According to PBEsol, tetragonal ZrCuGe(001) surface (space group No. 129) (20.0 Å thick) has a work function of 3.19 eV.
According to TASK, Heusler ScCu2Ga(110) surface (space group No. 225) (10.8 Å thick) has a work function of 3.59 eV.
According to HSE06, a (001) film of Ni4Au2Sn7 (about 8 Å thick (on the ordered crystal's own axes), with In for the outermost Sn) has a work function of 4.54 eV.
According to r2SCAN+SOC, orthorhombic V3Ru(001) surface (space group No. 63) (8.4 Å thick) has a work function of 4.71 eV.
According to rVV10+SOC, the (100) surface of BaGa (space group I4/mmm) (7.3 Å film) has a work function of 3.15 eV.
According to r2SCAN+D4, the (11-20) surface of Cu2Al3 (space group P-3m1) (6.1 Å film) (remark: doubtful) has a work function of 4.67 eV.
At the PBEsol level, C16 Al2Cu(101) surface (9.4 Å thick) shows a work function of 4.56 eV.
According to HISS, tetragonal NiCu3(110) surface (space group No. 123) (7.1 Å thick) (remark: doubtful) has a work function of 4.42 eV.
According to PBEsol, hexagonal Mg3La3Au2In(10-10) surface (space group No. 189) (19.6 Å thick) has a work function of 2.89 eV.
At the r2SCAN+rVV10 level, cubic YScZnIn(110) surface (space group No. 216) (10.0 Å thick) shows a work function of 3.91 eV.
According to HISS, tetragonal HfPdZn4(101) surface (space group No. 123) (11.5 Å thick) has a work function of 4.16 eV.
According to PBEsol, tetragonal Hf2MoSi2(100) surface (space group No. 127) (13.2 Å thick) has a work function of 4.17 eV.
According to SG4, tetragonal Sc3NiZn2(110) surface (space group No. 123) (9.1 Å thick) has a work function of 3.62 eV.
According to PBEsol, the (100) surface of CaZn2GaAl (space group Imm2) (10.2 Å film) has a work function of 3.98 eV.
At the optB88-vdW level, a (10-10) surface slab of ZrNi2Si (thickness ≈ 10 Å, indices referred to the ordered cell, Pt substituted for the outermost Ni) shows a work function of 4.30 eV.
At the optB88-vdW level, a (110) film of ScHfZn2 (about 9 Å thick) shows a work function of 4.28 eV.
At the r²SCAN level, cubic LiMoOsAl(110) surface (space group No. 216) (6.4 Å thick) shows a work function of 4.05 eV.
According to HISS, rhombohedral NiCuAl3(11-20) surface (space group No. 160) (5.5 Å thick) has a work function of 4.36 eV.
At the HSE06 level, cubic MgZrPdAg(110) surface (space group No. 216) (4.6 Å thick) shows a work function of 3.95 eV.
According to r²SCAN, orthorhombic Pd6Al5(001) surface (space group No. 71) (19.3 Å thick) has a work function of 4.79 eV.
According to MS-B86bl, a (111) surface slab of YbIn3 (ca. 8 Å thick) has a work function of 3.48 eV.
According to r²SCAN, a (100) surface slab of TiPd (≈11 Å thick, Pd → Au substitution at the outermost Pd sites) has a work function of 4.65 eV.
At the r²SCAN level, orthorhombic Ta3W2C5(010) surface (space group No. 71) (8.8 Å thick) shows a work function of 3.85 eV.
According to HSE06, hexagonal Y3Pd3Ag2(10-11) surface (space group No. 193) (6.6 Å thick) has a work function of 3.23 eV.